DFT results

body-centered cubic Au, (110) surface plane, 4.6 Å thick; PBE+rVV10L (remark: doubtful: it includes the strain energy of another functional's geometry); surface energy: 1.01 J/m² [experiment: Au (fcc, Fm-3m): mean surface energy = 1.4 J/m² (solid surface tension)]
Pt3SSe5 [P3m1], Sb substituting for S, 1 in 4; PBE+D3(BJ); substitution energy: 0.05 eV